Calculated properties

* α-cristobalite SiO₂(101) with 4.9 Q3 silanols (single Si-OH) per nm², reaction O-Hf(NEtMe)3* + iPrOH → O-Hf(NEtMe)2(OiPr)* + HNEtMe (co-reactant's ligand exchange; following O-H* + Hf(NEtMe)4 → O-Hf(NEtMe)3* + HNEtMe; the grafted Hf is bonded to one O and one OH of the surface), in-plane supercell area 1.63 nm²: transition-state theory on r2SCAN+rVV10 (remark: this method missed its lab check on barriers; the products lie above the transition state) log10 of the rate constant of crossing the barrier in s⁻¹ (from the adsorbed state, 100 °C) 10.1, log10 of the rate constant of crossing the barrier in s⁻¹ (from the adsorbed state, 200 °C) 10.7, log10 of the rate constant of crossing the barrier in s⁻¹ (from the adsorbed state, 300 °C) 11.1, log10 of the rate constant of crossing the barrier in s⁻¹ (from the adsorbed state, 400 °C) 11.3